* Rb2PaSnTe4 (space group P2/m): r²SCAN+rVV10 distance to the convex hull 1 meV atom⁻¹
* Bi2AgBa6I3 (space group C2/m, No. 12): r²SCAN+rVV10 distance to the convex hull 41 meV atom⁻¹, atomisation energy per atom 3.49 eV per atom, D(EF) 0.35 per eV per atom, band-structure Sommerfeld coefficient γ_band 9.8 mJ/(mol K²), ρ_calc 5.38 g/cm3, spin-orbit-corrected formation energy per atom -1.319 eV per atom
* Ti2La3Sr2O10 (space group Pm, No. 6): r²SCAN+U distance to the convex hull 37 meV atom⁻¹, ρ_calc 5.98 g/cm3
* In7Sb (space group Fm-3m): r²SCAN distance to the convex hull 110 meV atom⁻¹